First-principles data

reaction Al(N(CH3)2)(EtCp)* → Al(N(CH3)2)* + (EtCp)* on Al/Ir-terminated IrAl(110) by harmonic transition-state theory on r²SCAN+rVV10//rev-vdW-DF2 (remark: the same calculation in rev-vdW-DF2 missed its lab check on barriers) => lg(k_fwd/s⁻¹) at 200 °C 8.3, lg(k_fwd/s⁻¹) at 300 °C 9.2, lg(k_fwd/s⁻¹) at 400 °C 9.9, common logarithm of the rate constant of the back reaction in s⁻¹ per site, at 300 °C and unit coverages 8.6
decomposition of surface-bound RuO(CH2CHCHCH2) to surface-bound Ru(CH2CHCHCH2) and oxygen adatom on Ru(10-15) by harmonic transition-state theory on RPBE//rev-vdW-DF2 (remark: a bond is so stretched that an adsorbate may be little more than its pieces) => lg(k_fwd/s⁻¹) at 200 °C 8.8, lg(k_fwd/s⁻¹) at 300 °C 9.5, lg(k_fwd/s⁻¹) at 400 °C 9.9
the reaction SiH2CH2CHCH2* → CH2CHCH2* + SiH2* on Co/Si-terminated CoSi2(110) by harmonic transition-state theory on r²SCAN+rVV10//rev-vdW-DF2 (remark: the same calculation in rev-vdW-DF2 missed its lab check on barriers; the barrier may be too low, as DFT didn't follow the whole path; a much lower path may exist) => lg(k_fwd/s⁻¹) at 200 °C 2.5, lg(k_fwd/s⁻¹) at 300 °C 4.6, lg(k_fwd/s⁻¹) at 400 °C 6.2, common logarithm of the rate constant of the back reaction in s⁻¹ per site, at 300 °C and unit coverages 5.4
reaction HCl* → Cl* + H* on Ni/Si-terminated NiSi(010) (axes b < a < c) by harmonic transition-state theory on r²SCAN+rVV10//rev-vdW-DF2 (remark: the same calculation in rev-vdW-DF2 missed its lab check on barriers) => lg(k_fwd/s⁻¹) at 200 °C 11.9, lg(k_fwd/s⁻¹) at 300 °C 11.8, lg(k_fwd/s⁻¹) at 400 °C 11.8, common logarithm of the rate constant of the back reaction in s⁻¹ per site, at 300 °C and unit coverages -2.7, base-10 logarithm of the reactive sticking coefficient at 300 °C -0.2
the reaction Ta(NH2)F4* → Ta(NH)F4* + H* on N-terminated ε-TaN(10-11) by harmonic transition-state theory on optB88-vdW//rev-vdW-DF2 (remark: the same calculation in rev-vdW-DF2 missed its lab check on barriers) => lg(k_fwd/s⁻¹) at 200 °C -1.2, lg(k_fwd/s⁻¹) at 300 °C 1.3, lg(k_fwd/s⁻¹) at 400 °C 3.0, common logarithm of the rate constant of the back reaction in s⁻¹ per site, at 300 °C and unit coverages -7.4
decomposition of surface-bound CH2NH to surface-bound CH2N and hydrogen adatom on Rh(111) by harmonic transition-state theory on rev-vdW-DF2 (remark: this method missed its lab check on barriers) => lg(k_fwd/s⁻¹) at 200 °C 4.0, lg(k_fwd/s⁻¹) at 300 °C 5.7, lg(k_fwd/s⁻¹) at 400 °C 6.9, common logarithm of the rate constant of the back reaction in s⁻¹ per site, at 300 °C and unit coverages 2.7, base-10 logarithm of the reactive sticking coefficient at 300 °C 0.0
splitting of chemisorbed CH3CHC into adsorbed CH2CHC and a hydrogen adatom on Si-terminated TaSi2(10-12) by harmonic transition-state theory on optB88-vdW//rev-vdW-DF2 (remark: the same calculation in rev-vdW-DF2 missed its lab check on barriers) => lg(k_fwd/s⁻¹) at 200 °C 4.0, lg(k_fwd/s⁻¹) at 300 °C 5.5, lg(k_fwd/s⁻¹) at 400 °C 6.6
decomposition of surface-bound CH3O to surface-bound CH3 and oxygen adatom on Mo(110) by harmonic transition-state theory on optB88-vdW//rev-vdW-DF2 (remark: the same calculation in rev-vdW-DF2 missed its lab check on barriers; a stray imaginary mode, so a lower structure may lie near) => lg(k_fwd/s⁻¹) at 200 °C 2.3, lg(k_fwd/s⁻¹) at 300 °C 4.3, lg(k_fwd/s⁻¹) at 400 °C 5.8, common logarithm of the rate constant of the back reaction in s⁻¹ per site, at 300 °C and unit coverages -9.0
the reaction NH* → H* + N* on Al-terminated θ-CuAl2(001) by harmonic transition-state theory on RPBE//rev-vdW-DF2 => lg(k_fwd/s⁻¹) at 200 °C -3.9, lg(k_fwd/s⁻¹) at 300 °C -0.9, lg(k_fwd/s⁻¹) at 400 °C 1.2, common logarithm of the rate constant of the back reaction in s⁻¹ per site, at 300 °C and unit coverages 3.0
Si(CH3)2(CHCH2)* → Si(CH3)(CHCH2)* + CH3* on Cu(111) by harmonic transition-state theory on rev-vdW-DF2 (remark: this method missed its lab check on barriers) => lg(k_fwd/s⁻¹) at 200 °C -1.0, lg(k_fwd/s⁻¹) at 300 °C 1.5, lg(k_fwd/s⁻¹) at 400 °C 3.3, common logarithm of the rate constant of the back reaction in s⁻¹ per site, at 300 °C and unit coverages 9.1
reaction cyclo[CH2CH2CH2CHCH2CH2CHCH]* → cod* + H* on Si-terminated IrSi(011) (axes b < a < c), cod: 1,5-cyclooctadiene by harmonic transition-state theory on optB88-vdW//rev-vdW-DF2 (remark: the same calculation in rev-vdW-DF2 missed its lab check on barriers) => lg(k_fwd/s⁻¹) at 200 °C 1.3, lg(k_fwd/s⁻¹) at 300 °C 3.3, lg(k_fwd/s⁻¹) at 400 °C 4.8, common logarithm of the rate constant of the back reaction in s⁻¹ per site, at 300 °C and unit coverages 8.2
loss of one F atom from adsorbed MoF6 to the surface, forming MoF5* and F*, on Si-terminated MoSi2(112) in the tetragonal phase by harmonic transition-state theory on r²SCAN+rVV10//rev-vdW-DF2 (remark: the same calculation in rev-vdW-DF2 missed its lab check on barriers; the saddle is mainly another motion than the bond's breaking) => lg(k_fwd/s⁻¹) at 200 °C 8.1, lg(k_fwd/s⁻¹) at 300 °C 8.9, lg(k_fwd/s⁻¹) at 400 °C 9.5, common logarithm of the rate constant of the back reaction in s⁻¹ per site, at 300 °C and unit coverages -2.7, base-10 logarithm of the reactive sticking coefficient at 300 °C 0.0
decomposition of surface-bound O2 to 2 surface-bound oxygen atoms on the W(110) facet by harmonic transition-state theory on r²SCAN+rVV10//rev-vdW-DF2 (remark: the same calculation in rev-vdW-DF2 missed its lab check on barriers; it probably has a faster way to split; the saddle is mainly another motion than the bond's breaking) => lg(k_fwd/s⁻¹) at 200 °C 11.6, lg(k_fwd/s⁻¹) at 300 °C 11.8, lg(k_fwd/s⁻¹) at 400 °C 11.9, common logarithm of the rate constant of the back reaction in s⁻¹ per site, at 300 °C and unit coverages -53.5, base-10 logarithm of the reactive sticking coefficient at 300 °C 0.0
CH2NH2* → CH2NH* + H* on Si-terminated TiSi(210) (b < c < a) by harmonic transition-state theory on optB88-vdW//rev-vdW-DF2 (remark: the same calculation in rev-vdW-DF2 missed its lab check on barriers) => lg(k_fwd/s⁻¹) at 200 °C 3.0, lg(k_fwd/s⁻¹) at 300 °C 4.8, lg(k_fwd/s⁻¹) at 400 °C 6.1, common logarithm of the rate constant of the back reaction in s⁻¹ per site, at 300 °C and unit coverages 4.0
splitting of chemisorbed OSiO into adsorbed SiO and an oxygen adatom on Al-terminated Al3Ta(110) by harmonic transition-state theory on r²SCAN+rVV10//rev-vdW-DF2 (remark: the same calculation in rev-vdW-DF2 missed its lab check on barriers; the surface itself rearranges; only an estimate, as no saddle converged) => lg(k_fwd/s⁻¹) at 200 °C 5.3, lg(k_fwd/s⁻¹) at 300 °C 6.6, lg(k_fwd/s⁻¹) at 400 °C 7.6, common logarithm of the rate constant of the back reaction in s⁻¹ per site, at 300 °C and unit coverages 13.0
the reaction BN* → B* + N* on Al/Rh-terminated RhAl(110) by harmonic transition-state theory on RPBE//rev-vdW-DF2 => lg(k_fwd/s⁻¹) at 200 °C -6.0, lg(k_fwd/s⁻¹) at 300 °C -2.7, lg(k_fwd/s⁻¹) at 400 °C -0.3, common logarithm of the rate constant of the back reaction in s⁻¹ per site, at 300 °C and unit coverages 6.1